Within HISS, the ordered AlAs$_{0.5}$Sb$_{0.5}$(010) surface (space group Pmc2$_{1}$) (21.7 Å thick layer) is found to have an electron affinity χ of 3.88 eV. A neutral silver vacancy defect (Vac$_{Ag}$) (site 8 of 8) in AuAg$_{12}$In$_{2}$Sn (space group P4mm) (32-atom simulation cell, with respect to the elemental phases) was studied in r2SCAN, where its energy of formation equals 0.57 eV. Zr2TiN (space group P63/mmc) was studied in PET-OMat-S (machine-learned potential), where its formation energy equals -0.86 eV/atom. the SrRuIrGa$_{2}$(100) surface (space group I$\bar{4}$m2) (10.6 Å thick layer) was studied in MS1, where its density of states within about 0.2 eV of the Fermi energy equals 0.667 states/eV per atom. Within HSE06, the Cs$_{2}$KIrF$_{6}$(110) surface (space group Fm$\bar{3}$m) (9.6 Å thick layer) is found to have a theoretical minimum vertical band gap of 3.477 eV. Within r2SCAN, a lead-on-silicon substitution (Pb$_{Si}$) (4-fold site) in CaNiSi$_{2}$ (space group C2/c) (on 1 of 16 sublattice sites) is found to have a ΔE$_{sub}$ of 1.74 eV. Within PBEsol, a neutral gold antisite on the indium site (Au$_{In}$) in PdAu$_{3}$Cu$_{2}$In$_{3}$ (space group P$\bar{6}$2m) (supercell size: 27 atoms) is found to have a density of states within about 0.4 eV of the Fermi energy of 0.320 states/eV per atom. A lead-on-germanium substitution (Pb$_{Ge}$) (site 1 of 3) in MgLa$_{2}$Ir$_{3}$Ge$_{4}$ (space group C222) (on 1 of 12 sublattice sites) was studied in r²SCAN+SOC, where its density of states within about 0.4 eV of the Fermi energy equals 0.536 states/eV per atom. The neutral chlorine self-interstitial (Cl$_{i}$) in AgTl$_{2}$CrCl$_{6}$ (space group C2/m) (supercell size: 30 atoms) was studied in HSE06, where its theoretical max. energy gap near E$_{F}$ equals 2.645 eV, its theoretical E$_{gap}$ (HOMO-LUMO) equals 0.232 eV, its net magnetic moment of the simulation cell (spin only) equals 8 Bohr magnetons and its max. atomic spin moment m$_{s}$ equals 2.839 Bohr magnetons. RuCo4Ni (space group Amm2) was studied in MACE-MPA-0 (machine-learned potential), where its formation energy equals 0.09 eV/atom. Within r2SCAN, the Pd$_{2}$NiTe$_{6}$(010) surface (space group C2/m) (6.0 Å thick layer) is found to have a density of states within about 0.2 eV of the Fermi energy of 0.440 states/eV per atom. Within LDA, ThBrCl (space group P2$_{1}$/m) (remark: doubtful) is found to have a density of states within about 0.2 eV of the Fermi energy of 0.476 states/eV per atom. Within r2SCAN, a neutral cadmium vacancy defect (Vac$_{Cd}$) in MgCdZnS$_{3}$ (space group Cm) (supercell size: 36 atoms) is found to have a theoretical max. energy gap near E$_{F}$ of 2.410 eV and a theoretical E$_{gap}$ (HOMO-LUMO) of 0.000 eV. Within r2SCAN, a cobalt-on-platinum substitution (Co$_{Pt}$) in Pt$_{2}$Pd (space group I4/mmm) (on 1 of 18 sublattice sites) is found to have a density of states within about 0.4 eV of the Fermi energy of 1.308 states/eV per atom, a spin polarization ratio near the Fermi energy of -8.52 % and a max. atomic spin moment m$_{s}$ of 2.332 Bohr magnetons. A bromine-on-selenium substitution (Br$_{Se}$) (site 4 of 4) in Zr$_{3}$S$_{2}$Se$_{4}$ (space group P3m1) (on 1 of 16 sublattice sites) was studied in DD-RSH-CAM (remark: doubtful), where its net magnetic moment of the simulation cell (spin only) equals 0.500 Bohr magnetons and its max. atomic spin moment m$_{s}$ equals 0.068 Bohr magnetons. A thin film exposing the (110) face of Ti$_{6}$C$_{5}$ (thickness ≈ 9 Å, Nb substituted for the outermost Ti) was studied in r2SCAN (remark: doubtful), where its workfunction equals 3.04 eV. the HfTiSi(010) surface (space group Pnma) (7.3 Å thick layer) was studied in PBEsol, where its density of states within about 0.2 eV of the Fermi energy equals 1.055 states/eV per atom. NbMoSiGe3 (space group Amm2) was studied in revTPSS, where its density of states within about 0.4 eV of the Fermi energy equals 0.318 states/eV per atom. Within LDA, the CoPt$_{3}$Ni$_{3}$(11$\bar{2}$0) surface (space group R3m) (6.6 Å thick layer) is found to have a theoretical band-gap energy of 0.00 eV. The (110) surface plane of CuV$_{2}$O$_{6}$ (copper(II) metavanadate) (space group P$\bar{1}$) (12.8 Å thick layer) was studied in PBEsol, where its total magnetic moment per atom equals 0.11 μB per atom. A sheet of Ag2RuBr6 was studied in r2SCAN, where its max. atomic spin moment m$_{s}$ equals 1.220 Bohr magnetons. Within PBEsol, SrAgO$_{2}$ (space group C2/m) is found to have an effective mass of electrons of 0.42 m0. Within r2SCAN, a neutral gallium vacancy defect (Vac$_{Ga}$) (site 1 of 6) in Ga$_{6}$PAs$_{4}$Sb (space group Cm) (36-atom simulation cell, with respect to the elemental phases) is found to have an energy of formation of 2.80 eV. Ti$_{5}$NbAl$_{6}$ (space group Immm) was studied in HSE06, where its theoretical band-gap energy equals 0.00 eV.